AuGa5Te8 (C2, no. 5), electron carriers by r2SCAN + SOC (remark: The undoped crystal's own electrons and holes change the coefficient by 10 μV/K or more up to 10¹⁸ per cm³ at 300 K, up to 10¹⁹ at 600 K and up to 10¹⁹ at 900 K, and the second set's often at heavier doping and lower temperature too. Those values hang on the gap, and on giving electrons and holes the same relaxation time. r2SCAN usually makes a gap too narrow. HSE06 gives these bands a gap of 0.44 eV) => max. power factor/τ (Seebeck magnitude ≥ 100 μV/K, T = 300 K) 3.3 ×10¹⁰ W/(m K² s)
BaSr3Si2 (Pmc21) by HSE06 + SOC => intrinsic Seebeck coefficient at 300 K with DOS scattering -642 μV K⁻¹, intrinsic Seebeck coefficient at 600 K with DOS scattering -398 μV K⁻¹, intrinsic Seebeck coefficient at 900 K with DOS scattering -303 μV K⁻¹
BaSi7P10 (P1, no. 1) by r2SCAN + SOC (remark: The undoped crystal's own electrons and holes change the coefficient by 10 μV/K or more up to 10¹⁸ per cm³ at 900 K, and the second set's often at heavier doping and lower temperature too. Those values hang on the gap, and on giving electrons and holes the same relaxation time. r2SCAN usually makes a gap too narrow. HSE06 gives these bands a gap of 1.38 eV) => intrinsic Seebeck coefficient at 600 K with DOS scattering -823 μV K⁻¹, intrinsic Seebeck coefficient at 900 K with DOS scattering -561 μV K⁻¹
KAs4O6(N3) (P6/mmm, no. 191) by r2SCAN => constant-volume specific heat (Cv, 298 K) 0.544 kJ/(kg K)
CdCN2 (R-3m, no. 166), p-type carriers by r2SCAN + SOC => thermopower S with 1e+18 carriers/cm³ at 900 K 816 μV K⁻¹, thermopower S with 1e+19 carriers/cm³ at 900 K 617 μV K⁻¹, thermopower S with 1e+20 carriers/cm³ at 900 K 419 μV K⁻¹, thermopower S with 1e+21 carriers/cm³ at 900 K 221 μV K⁻¹
UPSe (P4/nmm, no. 129) by r2SCAN => theoretical Eg^SOC 0.00 eV
SrGeOS (Pbcm) by r2SCAN => square root of the a-axis mean-square displacement of Sr at 298 K 0.111 angstrom, root-mean-square displacement of strontium atoms along b at 298 K 0.108 angstrom, u_rms of Sr along c at 298 K 0.084 angstrom, square root of the a-axis mean-square displacement of Ge at 298 K 0.101 angstrom, root-mean-square displacement of germanium atoms along b at 298 K 0.101 angstrom, u_rms of Ge along c at 298 K 0.089 angstrom
TbCuSb2 (P4/nmm, no. 129) by r2SCAN => ħω_ph at 50% of cumulative ρ(77 K) 11 meV